First-principles data

compound & space group & system & method & remark & result & observed \\
\hline
Br1 Cl3 Li4 & Cmmm & uniaxial [100] strain of -1% & vdW-DF2 & - & lowest ω$_{opt}$(Γ) (< 0 if imaginary) 84.00 1/cm & - \\
As1 Ga4 Sb3 & Cm & external pressure of 0.5 GPa & LDA & - & atomic volume 26.5 Å³/atom & - \\
Ga2 Ge3 Te6 & R3m & +1% (0001) biaxial strain & rev-vdW-DF2 & - & atomic volume 27.5 Å³/atom & - \\
N3 Sc2 Y1 & Immm & - & PET-OMat-S (machine-learned potential) & without LO-TO splitting & highest-frequency Γ mode without LO–TO splitting 531 1/cm & - \\
Cd1 Cu4 S8 Sn2 Zn1 & P-42m & -1% (001) biaxial strain & GGA-PBEsol & - & length of lattice vector a 5.397 Å; cell parameter along the c axis 10.96 Å; density 4.815 g/cm3; mean NN distance 2.312 Å; minimum first-shell distance around Sn 2.440 Å; longest Sn bond length in the first coordination shell 2.443 Å & - \\
Se1 Te1 W1 & - & 2D form, uniaxial ε = +2.25% along the shortest lattice translation & HSE06@PBE & doubtful & CBM depth below vacuum 3.57 eV & - \\
Al1 Cu1 & P4/mmm & +2% (110) biaxial strain & PET-OMAD-S (machine-learned potential) & doubtful: it relaxed to a cell whose proportions differ from the given one's by over 8%; without LO-TO splitting & highest-frequency Γ mode without LO–TO splitting 244 1/cm & - \\
Cl1 F3 Pb2 & R3m & - & SevenNet-0 (machine-learned potential) & - & C$_{44}$ 10.09 GPa; ν$_H$ 0.335; polycrystalline longitudinal sound velocity 2.863 km/s; polycrystalline shear wave velocity 1.428 km/s; elastic Debye temperature θ$_D$ 170.9 K & - \\
C1 N4 Sn2 & Pm & - & HSE06@PBE & - & theoretical min. direct gap 0.852 eV & - \\
Ga3Al3As5Sb & P3m1 & +3% biaxial strain in the (10-10) plane & GGA-PBE & - & strain energy 16.16 meV per atom; average in-plane normal stress (+ tensile, − compressive) 3.408 GPa & - \\
Ge1 Hf1 O3 & Pm-3m & external pressure of 3 GPa & GGA-PBEsol & - & atomic volume 13.1 Å³/atom & - \\
Ge1 Si3 W2 & I4$_1$md & uniaxial [001] strain of -1% & MACE-MPA-0 (machine-learned potential) & - & strain energy 2.261 meV per atom; uniaxial stress σ (positive in tension) -5.239 GPa & - \\
Co1 Fe1 Hf1 Ni1 & Pmm2 & - & LDA & - & density of states within about 0.2 eV of the Fermi energy 1.006 states/eV per atom; mean Fermi velocity ⟨v$_F$⟩ 2.143 10⁵ m/s; spin polarization near the Fermi level -63.36 %; highest spin moment of any atom 2.434 Bohr magnetons & - \\
Hf1 Se2 Te2 V1 & - & 2D form, uniaxial ε = -2% along the shortest lattice translation & PET-OMat-S (machine-learned potential) & - & strain energy 2.242 meV per atom; uniaxial membrane stress (negative in compression) -0.928 N/m & - \\
Cs2 F6 Ga1 Rb1 & Fm-3m & - & GGA-PBE & - & Voigt–Reuss–Hill shear modulus 13.40 GPa; modulus of elasticity (Hill average) 35.37 GPa; C$_{11}$ 64.77 GPa; C$_{12}$ 16.52 GPa; C$_{44}$ 8.85 GPa & - \\
Hf1 La2 N2 Te2 & P-6m2 & - & r2SCAN+rVV10 & - & density of states within about 0.2 eV of the Fermi energy 0.356 states/eV per atom & - \\
SiO$_2$ (silicon dioxide) & P6$_4$22 & - & MACE-MPA-0 (machine-learned potential) & - & enthalpy of formation -2.97 eV per atom & SiO2 (phase not stated): formation enthalpy = -910.9 kJ/mol, or -3.147 eV/atom (298 K) \\
Cd2InGa3O8 & R-3m & -1.2% biaxial strain in the (0001) plane & GGA-PBEsol & - & length of lattice vector a 6.059 Å; cell parameter along the c axis 15.69 Å; density 6.757 g/cm3; mean NN distance 2.037 Å; minimum first-shell distance around Cd 2.147 Å; longest Cd bond length in the first coordination shell 2.165 Å & - \\
As4 In6 N1 P1 & Pmm2 & +2.4% (001) biaxial strain & GFN1-xTB (tight binding) & - & strain energy 4.955 meV per atom; average in-plane normal stress (+ tensile, − compressive) 1.306 GPa & - \\
ZrS2 & - & sheet, +1% biaxial strain in its plane & GGA-PBE & - & ionization potential (IP) 6.53 eV & - \\
Cd1 Mg1 O6 Sn2 & R3 & - & GGA-PBE & - & electron band mass 0.22 m₀ & - \\
Cd1 S2 Zn1 & P3m1 & - & LDA & - & theoretical E$_{gap}$ 1.29 eV & - \\
Ce1 La1 Te6 & - & 2D form, strained +1% along both in-plane axes & HSE06 & doubtful & net magnetization 0.12 μB per atom & - \\
C54-titanium disilicide & - & external pressure of 16 GPa & GGA-PBEsol & - & density of states within about 0.2 eV of the Fermi energy 0.340 states/eV per atom & - \\
Al1 Ga1 N2 & Pmn2$_1$ & uniaxial [100] strain of +1.2% & PET-OMat-S (machine-learned potential) & - & strain energy 1.472 meV per atom; uniaxial stress σ (positive in tension) 3.508 GPa & - \\
C2 Si1 W1 & P3m1 & - & GGA-PBEsol & - & atomic volume 11.5 Å³/atom & - \\
In2 La2 Li1 Zn1 & P-6m2 & - & PET-OMat-S (machine-learned potential) & - & bulk modulus B$_0$ 40 GPa & - \\
Al1 C2 Si1 Zr4 & Pm & external pressure of 20 GPa & GGA-PBEsol & - & theoretical E$_{gap}$ 0.00 eV & - \\
SnSiO4 & Cmmm & +1% biaxial strain in the (010) plane, other dimensions held & GW (G₀W₀@LDA) & - & theoretical min. direct gap 3.932 eV & - \\
Mo1 N2 Nb1 & P4/mmm & - & MACE-MPA-0 (machine-learned potential) & - & lowest ω$_{opt}$(Γ) (< 0 if imaginary) -252.1 1/cm & - \\
Cs$_2$CrCl$_4$ (cesium tetrachlorochromate(II)) & I4/mmm & +2% (001) biaxial strain & GGA-PBEsol & - & density of states at the Fermi level 0.114 states/eV per atom; spin polarization near the Fermi level 100 %; highest spin moment of any atom 3.636 Bohr magnetons; strain energy 3.054 meV per atom; average in-plane normal stress (+ tensile, − compressive) 0.909 GPa & - \\
monoclinic aluminium niobate & C2/m & - & GGA-PBE & - & minimum first-shell distance around Al 1.860 Å; longest Al bond length in the first coordination shell 1.987 Å & - \\